{"compound": "β-Ga₂O₃ (space group C2/m) doped with 6.3×10²⁰ cm⁻³ Y substituting for 1.67% of the Ga", "system": "periodic array of neutral dopants, site beside 6 O, at the undoped r2SCAN lattice, no spin-orbit coupling", "method": "LAK on r2SCAN geometries", "remark": "the same calculation in HSE06 missed its lab check", "calculated Δ(EC − EV) on doping for the host-like band edges [eV]": 0.070}
{"compound": "heavily doped InSb (F-43m) with 3.12% substitution of In by Be ([Be] = 4.5×10²⁰ cm⁻³)", "system": "periodic array of neutral dopants, at the undoped r2SCAN+rVV10 lattice, no spin-orbit coupling", "method": "TASK on r2SCAN geometries", "remark": "the same calculation in HSE06 missed its lab check", "calculated Δ(EC − EV) on doping for the host-like band edges [eV]": 0.033}
{"compound": "S-substituted GaAlAs₂ (P-4m2, 1.56% of As atoms replaced, dopant density 3.4×10²⁰ cm⁻³)", "system": "ordered alloy, periodic array of neutral dopants, at the undoped r2SCAN lattice, no spin-orbit coupling", "method": "r2SCAN", "remark": "the same calculation in HSE06 missed its lab check", "calculated Δ(EC − EV) on doping for the host-like band edges [eV]": -0.021}
{"compound": "2H-MoSe₂:Zr (P63/mmc, [Zr] = 6.7×10²⁰ cm⁻³, 4.17% of Mo sites)", "system": "bulk layered crystal, periodic array of neutral dopants, at the undoped r2SCAN+rVV10 lattice, no spin-orbit coupling", "method": "r2SCAN on r2SCAN+rVV10 geometries", "remark": "the same calculation in HSE06 missed its lab check", "calculated Δ(EC − EV) on doping for the host-like band edges [eV]": -0.068}
{"compound": "ZnTe (F-43m) with Li on 6.25% of the Zn sites (1.1×10²¹ cm⁻³)", "system": "periodic array of neutral dopants, at the undoped r2SCAN+rVV10 lattice, no spin-orbit coupling", "method": "TASK on r2SCAN geometries", "remark": "the same calculation in HSE06 missed its lab check", "calculated Δ(EC − EV) on doping for the host-like band edges [eV]": 0.099}
{"compound": "heavily Ti-doped In₂O₃ (Ia-3) with 1.56% substitution on the In sublattice (4.8×10²⁰ cm⁻³)", "system": "periodic array of neutral dopants, site beside 6 O, at the undoped r2SCAN lattice, site symmetry 2, no spin-orbit coupling", "method": "r2SCAN", "remark": "the same calculation in HSE06 missed its lab check; another form is close in energy, and other methods may prefer it", "calculated Δ(EC − EV) on doping for the host-like band edges [eV]": 0.035}
{"compound": "ZnTe (F-43m) with Br on 1.56% of the Te sites (2.8×10²⁰ cm⁻³)", "system": "periodic array of neutral dopants, at the undoped r2SCAN+rVV10 lattice, no spin-orbit coupling", "method": "r2SCAN", "remark": "the same calculation in HSE06 missed its lab check", "calculated Δ(EC − EV) on doping for the host-like band edges [eV]": -0.109}
{"compound": "crystalline InP (F-43m) containing 6.25 Sb_P impurities per hundred P sites (1.2×10²¹ cm⁻³)", "system": "periodic array of neutral dopants, at the undoped r2SCAN+rVV10 lattice, no spin-orbit coupling", "method": "LAK on r2SCAN geometries", "remark": "the same calculation in HSE06 missed its lab check", "calculated Δ(EC − EV) on doping for the host-like band edges [eV]": -0.082}
{"compound": "3C-SiC (space group F-43m) with 1.56% of the Si atoms replaced by Ti (7.6×10²⁰ cm⁻³)", "system": "periodic array of neutral dopants, at the undoped r2SCAN lattice, no spin-orbit coupling", "method": "r2SCAN", "remark": "the same calculation in HSE06 missed its lab check", "calculated Δ(EC − EV) on doping for the host-like band edges [eV]": 0.051}
{"compound": "2H-MoTe2 (P63/mmc) with Se on 2.08% of the Te sites (5.4×10²⁰ cm⁻³)", "system": "bulk layered crystal, periodic array of neutral dopants, at the undoped r2SCAN+rVV10 lattice, no spin-orbit coupling", "method": "HSE06 on r2SCAN+rVV10 geometries", "remark": "this method missed its lab check", "calculated Δ(EC − EV) on doping for the host-like band edges [eV]": 0.004}
{"compound": "InGaZnO4 (R3m) with Y on 11.1% of the In sites (1.4×10²¹ cm⁻³)", "system": "crystal with Ga and Zn in separate layers, periodic array of neutral dopants, at the undoped r2SCAN lattice, no spin-orbit coupling", "method": "TASK on r2SCAN geometries", "remark": "the same calculation in HSE06 missed its lab check", "calculated Δ(EC − EV) on doping for the host-like band edges [eV]": 0.149}
{"compound": "heavily doped GaAs (F-43m) with 1.56% substitution of Ga by Zr ([Zr] = 3.4×10²⁰ cm⁻³)", "system": "periodic array of neutral dopants, at the undoped r2SCAN lattice, no spin-orbit coupling", "method": "LAK on r2SCAN geometries", "remark": "the same calculation in HSE06 missed its lab check", "calculated Δ(EC − EV) on doping for the host-like band edges [eV]": 0.064}